Computed values

Crystal	Symmetry	experiment	Functional	Remark	E_f [eV per atom]
KTiZr2O6	P4/mmm	-	MACE-MPA-0 (machine-learned potential)	-	-2.67
MnPTe3	C2/m	-	rev-vdW-DF2	-	0.00
AuAlOSe	R3m	-	PBE+D3	doubtful: it includes the strain energy of another functional's geometry	-1.10
BeSrO₂	Cmcm, no. 63	-	r²SCAN+D4	doubtful: it includes the strain energy of another functional's geometry	-2.98
TiZrBa₂O₆	P4/mmm, no. 123	-	MACE-MPA-0 (machine-learned potential)	-	-3.28
VZrSe₄	Pc, no. 7	-	LDA	-	-0.88
PtZrGe	P-43m, no. 215	-	PET-MAD-S 1.6 (machine-learned potential)	-	-0.70
zinc germanium nitride	R3m, no. 160	-	PBE+D3	-	-0.07
cubic AlLaO3	Pm-3m	AlLaO3 (perovskite, R-3c): formation enthalpy -1801.6 kJ/mol (298 K)	r²SCAN+rVV10	-	-3.76
V13Ni3	P4/mmm	-	PBEsol	-	-0.07
CoRh	Pm, no. 6	-	r2SCAN	doubtful: it includes the strain energy of another functional's geometry	0.05
diphosphorus triselenide	P2₁/c, no. 14	-	PBE+D3	-	-0.04